Q: What does PW6B95-D3(BJ)//ωB97X-D3(BJ) give for BCl₃ + SiH₄ → BCl₂SiH₃ + HCl (silylation, gas phase) (remark: not checked against measurements)?
A: The enthalpy of activation at 298 K (singlet pathway, from separated reactants) is 177.9 kJ/mol.

Task: estimate the r2SCAN-D4//PBE0-D3(BJ) result for the gas-phase reaction BH2(OiPr) → BH2(OH) + propene (remark: not checked against measurements).
Answer: Δ‡H at 298 K (one step) 222.3 kJ/mol

Task: estimate the ωB97M-V//ωB97X-D3(BJ) result for the vapor-phase ligand metathesis of AlH(CH₃)₂ with BCl₃ giving AlH(CH₃)Cl and BCl₂CH₃ (remark: not checked against measurements).
Answer: enthalpy of activation at 298 K (singlet pathway, from separated reactants) 2.1 kJ/mol

Q: What does PBE0-D3(BJ)//ωB97X-D3(BJ) give for the gas-phase reaction Mo(cyclo[CH2CHCHCHCHCHCH])(CO)2 + cyclo[NHSiH2NHSiH2] → MoH(cyclo[CH2CHCHCHCHCHCH])(cyclo[NSiH2NHSiH2])(CO)2 (second reactant: a molecular model of a silazane ring of two Si; surface modeled: silicon nitride) (remark: not checked against measurements; a structure keeps a stray imaginary mode)?
A: The enthalpy of activation at 298 K (singlet pathway, from separated reactants) is -4.6 kJ/mol.

Q: What does PBE0-D3(BJ) give for the gas-phase reaction SiH3OH → SiH2O + H2 (remark: the same calculation in ωB97M-V missed its lab check on main-group barriers)?
A: The one-step enthalpy of activation, 298 K is 264.8 kJ/mol and the entropy change on activation at 298 K and 1 bar, one step is -8 J/(mol K).

Task: estimate the ωB97M(2)//PBE0-D3(BJ) result for the gas-phase reaction BH2(NHtBu) → BH2(NH2) + Me2C=CH2 (remark: not checked against measurements).
Answer: Δ‡H at 298 K (one step) 340.8 kJ/mol

Task: estimate the r2SCAN-D4//PBE0-D3(BJ) result for the gas-phase reaction Si(OMe)3(O2CH) → SiH(OMe)3 + CO2 (remark: not checked against measurements).
Answer: Δ‡H at 298 K (one step) 204.7 kJ/mol

Q: What does ωB97M-V//PBE0-D3(BJ) give for the gas-phase reaction TeEt2 + NH3 → TeEt(NH2) + C2H6 (remark: not checked against measurements; the barrier from the reactants' complex may be much higher)?
A: The Δ‡H (one step, 298 K, from separated reactants) is 290.5 kJ/mol, the apparent Gibbs free energy barrier of the single step at 298 K and 1 bar, relative to infinitely separated reactants is 332 kJ/mol, the apparent Gibbs free energy barrier of the single step at 500 K and 1 bar, relative to infinitely separated reactants is 361 kJ/mol and the apparent Gibbs free energy barrier of the single step at 700 K and 1 bar, relative to infinitely separated reactants is 389 kJ/mol.

Task: estimate the ωB97M-V//ωB97X-D3(BJ) result for MoO₂Cl₂ + Si₂Cl₆ → MoO₂(SiCl₃)Cl + SiCl₄ (silylation, gas phase) (remark: not checked against measurements).
Answer: enthalpy of activation at 298 K (singlet pathway, from separated reactants) 223.3 kJ/mol

Q: What does PW6B95-D3(BJ)//ωB97X-D3(BJ) give for the insertion SiF₄(g) + SiH₂(g) → SiH₂FSiF₃(g) (remark: the same calculation in ωB97M-V missed its lab check on activation energies)?
A: The enthalpy of activation at 298 K (singlet pathway, from separated reactants) is 2.3 kJ/mol.

Q: What does r2SCAN-D4//PBE0-D3(BJ) give for the gas-phase reaction SiH2(NHtBu)2 → Si(NHtBu)2 + H2 (remark: the same calculation in ωB97M-V missed its lab check)?
A: The Δ‡H at 298 K (one step) is 275.4 kJ/mol.

Q: What does PW6B95-D3(BJ)//ωB97X-D3(BJ) give for the gas-phase silylation NiCp2 + SiH4 → Ni(SiH3)Cp + CpH (remark: not checked against measurements)?
A: The Δ‡H at 298 K (triplet PES, referenced to separated reactants) is 163.7 kJ/mol.

Task: estimate the r2SCAN-D4//ωB97X-D3(BJ) result for AlH(CH₃)₂ + SiHCl₃ → AlH(SiCl₃)(CH₃) + CH₄ (silylation, gas phase) (remark: not checked against measurements).
Answer: enthalpy of activation at 298 K (singlet pathway, from separated reactants) 93.0 kJ/mol

Q: What does PBE0-D3(BJ) give for the gas-phase reaction AlH2(EtCp) → AlH + cyclo[C(CH2CH3)CHCH2CHCH] (remark: the same calculation in ωB97M-V missed its lab check on main-group barriers; the saddle lies below the separated products; a bond opens before this saddle, over an unknown barrier)?
A: The one-step enthalpy of activation, 298 K is 189.7 kJ/mol and the entropy change on activation at 298 K and 1 bar, one step is -8 J/(mol K).

Q: What does CCSD(T)//PBE0-D3(BJ) give for the gas-phase reaction MoO2Cl2 + HF → MoO2FCl + HCl (remark: not checked against measurements; the barrier from the reactants' complex may be much higher)?
A: The Δ‡H (one step, 298 K, from separated reactants) is 43.8 kJ/mol.

Task: estimate the PBE0-D3(BJ)//ωB97X-D3(BJ) result for the gas-phase reaction H2O + SiH(NH2)3 → H2 + Si(OH)(NH2)3 (second reactant: a molecular model of a hydride on nitride; surface modeled: silicon nitride) (remark: not checked against measurements).
Answer: enthalpy of activation at 298 K (singlet pathway, from separated reactants) 110.0 kJ/mol

Q: What does ωB97M(2)//ωB97M-V give for the gas-phase reaction Mo(O)HF2 → MoOF + HF (remark: not checked against measurements; the saddle lies below the separated products; the products need a change of spin)?
A: The Δ‡H at 298 K (one step) is 224.9 kJ/mol.

Task: estimate the ωB97M-V//ωB97X-D3(BJ) result for the gas-phase protolysis MoOCl4 + CH3CH(CH3)OH → MoO(CH3CH(CH3)O)Cl3 + HCl (remark: this method missed its lab check on activation energies).
Answer: enthalpy of activation at 298 K (singlet pathway, from separated reactants) -6.7 kJ/mol

Q: What does ωB97M-V//ωB97X-D3(BJ) give for gas-phase HCl activation by IrCl(CO)₃ through oxidative addition to yield IrHCl₂(CO)₃ (remark: this method missed its lab check on activation energies)?
A: The enthalpy of activation at 298 K (singlet pathway, from separated reactants) is 84.9 kJ/mol.

Task: estimate the r2SCAN-D4//PBE0-D3(BJ) result for the gas-phase reaction CH3CH(CH3)NHCCH → CH3CHCH2 + CHCNH2 (remark: the same calculation in ωB97M-V missed its lab check on main-group barriers).
Answer: one-step enthalpy of activation, 298 K 246.6 kJ/mol

Q: What does ωB97M-V//PBE0-D3(BJ) give for the gas-phase reaction TaEt5 + NH3 → TaEt4(NH2) + C2H6 (remark: not checked against measurements; the barrier from the reactants' complex may be much higher)?
A: The Δ‡H (one step, 298 K, from separated reactants) is 39.9 kJ/mol, the apparent Gibbs free energy barrier of the single step at 298 K and 1 bar, relative to infinitely separated reactants is 85 kJ/mol, the apparent Gibbs free energy barrier of the single step at 500 K and 1 bar, relative to infinitely separated reactants is 116 kJ/mol and the apparent Gibbs free energy barrier of the single step at 700 K and 1 bar, relative to infinitely separated reactants is 147 kJ/mol.

Task: estimate the ωB97M-V//PBE0-D3(BJ) result for the gas-phase reaction AsH2(NH2) → AsH + NH3 (remark: not checked against measurements; the products need a change of spin).
Answer: Δ‡H at 298 K (one step) 198.8 kJ/mol, one-step Gibbs energy of the transition state relative to the reactants at 298 K and 1 bar 198 kJ/mol, one-step Gibbs energy of the transition state relative to the reactants at 500 K and 1 bar 198 kJ/mol and one-step Gibbs energy of the transition state relative to the reactants at 700 K and 1 bar 198 kJ/mol

Task: estimate the ωB97M-V//ωB97X-D3(BJ) (ωB97X-V for some structures) result for the gas-phase oxidative addition Ru(PhEt) + NH3 → RuH(PhEt)(NH2) (PhEt: ethylbenzene) (remark: this method missed its lab check on activation energies).
Answer: enthalpy of activation at 298 K (singlet pathway, from separated reactants) 28.1 kJ/mol

Task: estimate the r2SCAN-D4//ωB97X-D3(BJ) result for the gas-phase reaction HCl + Si(NH2)3 → H + SiCl(NH2)3 (second reactant: a molecular model of a K centre, which is a threefold Si with an unpaired electron; surface modeled: silicon nitride) (remark: not checked against measurements).
Answer: ΔH‡(298 K) relative to separated reactants on the doublet surface 11.0 kJ/mol